Computed values

A surface Ga atom (bonded to 3 As, and to C of the adsorbate; 0.2 Å below the adsorbate-free surface's top heavy atom) beside intact adsorbed AlEt3 on clean GaAs(110) surface (at a coverage of 0.74/nm²) was studied in PBEsol ΔSCF on r2SCAN+rVV10 geometries (remark: its lab check passed, but had no case like this; partly dissociated, with a bond stretched by over 18%), where its ΔBE(Ga 2p3/2) vs. the substrate peak equals -0.39 eV.
A surface Ga atom (bonded to 4 O; level with the adsorbate-free surface's top heavy atom; one of 2 alike) beside intact adsorbed acetic acid on pristine β-Ga₂O₃(010) (at a coverage of 0.73/nm²) was studied in HSE06 ΔSCF on r2SCAN+rVV10 geometries (remark: its lab check passed, but had no case like this; the surface is metastable, as it has a lower form; at best metastable, as a reacted form is lower; a bond of the surface opens), where its ΔBE(Ga 2p3/2) vs. the substrate peak equals 0.01 eV.
Within HSE06 ΔSCF on r2SCAN+rVV10 geometries, a surface Ga atom (bonded to 3 N, and to N of the adsorbate; level with the adsorbate-free surface's top heavy atom; Ga-N 1.91 to 1.96 Å, Ga-adsorbate N 2.03 Å) beside the adsorbed product of the step NH3 → NH2* + H* (NH3 dissociates at a bond to H) on clean GaN(10-10) surface (at a coverage of 1.01/nm²) (remark: its lab check passed, but had no case like this; the product may have lower forms) is found to have a ΔBE(Ga 2p3/2) vs. the substrate peak of 0.86 eV.
A surface Ga atom (bonded to 3 O, and to N of the adsorbate; 1.3 Å below the adsorbate-free surface's top heavy atom) beside the adsorbed product of the step O-Sn(NMe2)3* + H2O → O-Sn(NMe2)2(OH)* + HNMe2 (earlier: Sn(NMe2)4 binds at O-H and loses NMe2 as HNMe2) on amorphous InGaZnO₄ surface with OH at an areal density of 6.9 nm⁻² (at a coverage of 0.86/nm²) was studied in HSE06 ΔSCF on r2SCAN+rVV10 geometries (remark: its lab check passed, but had no case like this; one small patch, and a learned potential made the glass; the surface is metastable, as it has a lower form; the product may have lower forms), where its ΔBE(Ga 2p3/2) vs. the substrate peak equals 0.31 eV.